Calculated properties

crystal  symmetry  system  theory  remark  result
orthorhombic CaLaIr  Pnma  Hf_{Ca} center, 1 of 8 replaced  HSE06 hybrid DFT  -  density of electronic states g(E) within roughly 0.4 eV on either side of the Fermi level 0.513 states/eV per atom
trigonal Ba5V5O14  P-3m1  Ti_{V} center (site 2 of 3), 1 of 5 replaced  MGGAC  -  density of electronic states g(E) within roughly 0.4 eV on either side of the Fermi level 0.263 states/eV per atom; spin polarization near the Fermi level 97.70 %; cell spin magnetic moment 6.013 μ_B; largest local spin magnetic moment μ_spin 2.029 μ_B
Au13Cu3  Amm2  Hg substituting for Au (site 4 of 7), 1 in 26  r²SCAN-L  -  density of electronic states g(E) within roughly 0.4 eV on either side of the Fermi level 0.274 states/eV per atom
tetragonal AuAg2  I4/mmm  -  HSE06 hybrid DFT  -  density of electronic states g(E) within roughly 0.4 eV on either side of the Fermi level 0.247 states/eV per atom
B1 tantalum monocarbide  -  Ca_{Ta} center, 1 of 27 replaced  HSE06 hybrid DFT  -  density of electronic states g(E) within roughly 0.4 eV on either side of the Fermi level 0.233 states/eV per atom
tetragonal MoNi2Si2  P4/mbm  -  mBEEF  -  density of electronic states g(E) within roughly 0.4 eV on either side of the Fermi level 0.203 states/eV per atom
hexagonal Ca2Au3Bi  P6/mmm  -  GGA-PBEsol  doubtful  density of electronic states g(E) within roughly 0.4 eV on either side of the Fermi level 0.365 states/eV per atom
rhombohedral PbRu2ZrO6  R3  Ag_{Pb} center, 1 of 4 replaced  vdW-DF2  -  density of electronic states g(E) within roughly 0.4 eV on either side of the Fermi level 0.579 states/eV per atom; spin polarization near the Fermi level -40.53 %; cell spin magnetic moment 8.92 μ_B; largest local spin magnetic moment μ_spin 0.875 μ_B
orthorhombic AgAl  Fmm2  -  GGA-PBEsol  doubtful: it relaxed to a cell whose proportions differ from the given one's by over 8%  density of electronic states g(E) within roughly 0.4 eV on either side of the Fermi level 0.348 states/eV per atom
orthorhombic Sc5Co2Ag  Fmmm  Sc_{Co}× center, 32-atom supercell  r2SCAN meta-GGA  -  density of electronic states g(E) within roughly 0.4 eV on either side of the Fermi level 1.024 states/eV per atom
orthorhombic Ca2RhPdSn4  Amm2  Sn_{Pd}× center, 32-atom supercell  HSEsol  -  density of electronic states g(E) within roughly 0.4 eV on either side of the Fermi level 0.316 states/eV per atom
MgW2O6  Pmn21  -  HSE06 hybrid DFT  -  density of electronic states g(E) within roughly 0.4 eV on either side of the Fermi level 0.267 states/eV per atom
tetragonal CsAgF3  I4/mcm  O_{F} center (5-fold site), 8.33% O substitution  r²SCAN+rVV10  -  density of electronic states g(E) within roughly 0.4 eV on either side of the Fermi level 0.444 states/eV per atom
trigonal Hf2ZrNbS8  P3m1  Br_{S} center (site 1 of 8), 1 of 32 replaced  r²SCAN+D3(BJ)-ATM  -  density of electronic states g(E) within roughly 0.4 eV on either side of the Fermi level 0.294 states/eV per atom
orthorhombic VNbO4  Pmma  v_{O}× center (next to 2 Nb and 1 V), 24-atom supercell  GGA-PBEsol  -  density of electronic states g(E) within roughly 0.4 eV on either side of the Fermi level 0.500 states/eV per atom; spin polarization near the Fermi level 30.54 %; cell spin magnetic moment 5.874 μ_B; largest local spin magnetic moment μ_spin 1.069 μ_B
BiSb2GaTe6  Cm  -  rVV10  doubtful: the average over energy may be far from the value at the Fermi level itself, and can even change the other way  density of electronic states g(E) within roughly 0.4 eV on either side of the Fermi level 0.350 states/eV per atom
MnGa3  Fmmm  -  HSE06 hybrid DFT  -  density of electronic states g(E) within roughly 0.4 eV on either side of the Fermi level 0.345 states/eV per atom; spin polarization near the Fermi level -5.87 %; Voigt–Reuss–Hill shear modulus 29.84 GPa; Young's modulus E in the Hill approximation 76.81 GPa; largest local spin magnetic moment μ_spin 4.282 μ_B; ν (Hill average) 0.287
orthorhombic NbNiTe5  Cmcm  -  HSE06+D3(BJ)  -  density of electronic states g(E) within roughly 0.4 eV on either side of the Fermi level 0.257 states/eV per atom
monoclinic Y3Ru3Ga8  C2/m  Pt_{Ru} center (4-fold site), 1 of 6 replaced  HSE06 hybrid DFT  -  density of electronic states g(E) within roughly 0.4 eV on either side of the Fermi level 0.371 states/eV per atom
1T-PdSe2  P-3m1  Sn substituting for Pd, 1 in 9  rVV10  -  density of electronic states g(E) within roughly 0.4 eV on either side of the Fermi level 0.441 states/eV per atom
YAlGe  I4/mmm  -  r²SCAN+rVV10  -  density of electronic states g(E) within roughly 0.4 eV on either side of the Fermi level 0.387 states/eV per atom
NiAs-type aluminium phosphide  -  Ir_{Al} center, 1 of 24 replaced  rev-vdW-DF2  -  density of electronic states g(E) within roughly 0.4 eV on either side of the Fermi level 0.164 states/eV per atom
orthorhombic ScZr2Al3  Imma  -  OFR2  -  density of electronic states g(E) within roughly 0.4 eV on either side of the Fermi level 0.744 states/eV per atom
tetragonal TaCu3  P4/mmm  V_{Cu}× center (13-fold site), 32-atom supercell  rMS-RPBEl  -  density of electronic states g(E) within roughly 0.4 eV on either side of the Fermi level 0.601 states/eV per atom
hexagonal Ti6TaAlC4  P-6m2  V_{C}× center (site 2 of 2), 48-atom supercell  r2SCAN meta-GGA  -  density of electronic states g(E) within roughly 0.4 eV on either side of the Fermi level 0.489 states/eV per atom
hexagonal BaSr2Ga2Al3  P63/mmc  -  optB88-vdW  -  density of electronic states g(E) within roughly 0.4 eV on either side of the Fermi level 0.443 states/eV per atom
NbW3S7Se  P3m1  -  r²SCAN+D3(BJ)  -  density of electronic states g(E) within roughly 0.4 eV on either side of the Fermi level 0.196 states/eV per atom
triclinic Ba3Sr3Ca8  P-1  Ba_{Ca}× center (next to 4 Ba, 6 Ca and 2 Sr), 28-atom supercell  GGA-PBEsol  -  density of electronic states g(E) within roughly 0.4 eV on either side of the Fermi level 1.429 states/eV per atom
triclinic BaCu8P4  P-1  Zn_{Cu} center (11-fold site), 1 of 16 replaced  r2SCAN meta-GGA  -  density of electronic states g(E) within roughly 0.4 eV on either side of the Fermi level 0.264 states/eV per atom
hexagonal CaY3  P-6m2  Hf_{Y} center (next to 12 Y), 1 of 27 replaced  r2SCAN meta-GGA  -  density of electronic states g(E) within roughly 0.4 eV on either side of the Fermi level 1.544 states/eV per atom
cubic gold  Im-3m  -  r2SCAN meta-GGA  -  density of electronic states g(E) within roughly 0.4 eV on either side of the Fermi level 0.261 states/eV per atom
monoclinic SrLa2AlO  P2/m  -  r²SCAN+D4  -  density of electronic states g(E) within roughly 0.4 eV on either side of the Fermi level 0.482 states/eV per atom